DFT results

When Y3Ga2Si2 (C2/m) is calculated with r²SCAN, the E_f is -0.8 eV per atom.
When monoclinic C₁₂H₁₂FeN₁₀O₂ (P2₁/c, No. 14) is calculated with r²SCAN+rVV10, the E_f is -0.1 eV per atom.
When tetragonal NiBiO₄ (I4₁md, No. 109) is calculated with r²SCAN+U, the E_f is -0.9 eV per atom.
We ran r²SCAN on monoclinic Sn₂Pt₂Sr (C2/m, No. 12) and found that its E_f is -0.8 eV per atom.
We ran r²SCAN on NiAgSn6 (R-3) and found that its E_f is 0.1 eV per atom.
When orthorhombic Al₂Ca₅Sb₆ (Pbam, No. 55) is calculated with r²SCAN+rVV10, the E_f is -0.9 eV per atom.
When orthorhombic Ga₂NiZr (Cmcm, No. 63) is calculated with r²SCAN, the E_f is -0.6 eV per atom.
We ran r²SCAN+rVV10 on In2CrZr2Se6 (C2/m) and found that its E_f is -1.1 eV per atom.
When tetragonal V₂AgF₁₁ (I4/mcm, No. 140) is calculated with r²SCAN, the E_f is -2.7 eV per atom.
When monoclinic Ag₂Pd₈Ni (C2/m, No. 12) is calculated with r²SCAN, the E_f is 0.0 eV per atom.
We ran r²SCAN+rVV10 on triclinic C₉H₁₂CuN₂O₇ (P1̄, No. 2) and found that its E_f is -0.6 eV per atom.
When tetragonal Al₅CoMg (P4/mmm, No. 123) is calculated with r²SCAN, the E_f is -0.2 eV per atom.
When monoclinic GeNb₂Te₄ (P2₁/c, No. 14) is calculated with r²SCAN+rVV10, the E_f is -0.6 eV per atom.
When orthorhombic ZnSc₂La (Immm, No. 71) is calculated with r²SCAN, the E_f is -0.1 eV per atom.
We ran r²SCAN on monoclinic Pt₈Pd₂Cr (C2/m, No. 12) and found that its E_f is -0.1 eV per atom.
When rhombohedral Ti₃RhS₆ (R3̄, No. 148) is calculated with r²SCAN, the E_f is -1.4 eV per atom.
When orthorhombic InHg₆Na (Cmmm, No. 65) is calculated with r²SCAN, the E_f is -0.1 eV per atom.
We ran r²SCAN+U+rVV10 on triclinic MnC₆O₆N₂H₆S₂F₆ (P1̄, No. 2) and found that its E_f is -1.0 eV per atom.
When VSbF2 (C2/m) is calculated with r²SCAN+U+rVV10, the E_f is -2.0 eV per atom.
We ran r²SCAN+U on GdBi3Cr4O12 (Pm) and found that its E_f is -2.2 eV per atom.
When monoclinic Pt₆RhNi₂ (C2/m, No. 12) is calculated with r²SCAN, the E_f is -0.1 eV per atom.
We ran r²SCAN on orthorhombic Ti₂Zn₂CaO₇ (Imm2, No. 44) and found that its E_f is -2.8 eV per atom.
We ran r²SCAN on monoclinic Cd₂CaRb₂O₄ (C2/m, No. 12) and found that its E_f is -1.7 eV per atom.
When tetragonal CuMn₂Sr₂As₂O₂ (I4̄m2, No. 119) is calculated with r²SCAN, the E_f is -1.6 eV per atom.
When tetragonal Ru₃Sm₂Si₅ (P4/mnc, No. 128) is calculated with r²SCAN, the E_f is -0.9 eV per atom.
We ran r²SCAN+rVV10 on triclinic C₁₆H₂₂Cl₂N₂O₆PdS₂ (P1̄, No. 2) and found that its E_f is -0.3 eV per atom.
When orthorhombic NpCdO₄ (Cmmm, No. 65) is calculated with r²SCAN+U, the E_f is -2.4 eV per atom.
When monoclinic C₁₇H₁₄FNO₃ (P2₁, No. 4) is calculated with r²SCAN+rVV10, the E_f is -0.2 eV per atom.
When cubic Fe₁₅Mn (Pm3̄m, No. 221) is calculated with r²SCAN, the E_f is 0.0 eV per atom.
When monoclinic Sc₆SbAs₅ (C2/m, No. 12) is calculated with r²SCAN, the E_f is -1.5 eV per atom.
We ran r²SCAN on Sc3O3(PO4) (R3m) and found that its E_f is -3.4 eV per atom.
We ran r²SCAN on trigonal Zn₂LaBaSi₂ (P3̄m1, No. 164) and found that its E_f is -0.6 eV per atom.